N_O in amorphous In-Zn oxide (In:Zn = 1:1) (O site with initial bond lengths O–Zn = 1.93, 1.95, 2.18 Å and O–In = 2.05 Å) was studied in r2SCAN (remark: a learned potential made the glass; not checked against measurements, and a related check on crystals missed; the RPA puts such levels lower in energy; one site in one model; in a larger cell the conduction band may take its electrons), where its (−/+) thermodynamic transition level below the conduction band edge equals 0.30 eV.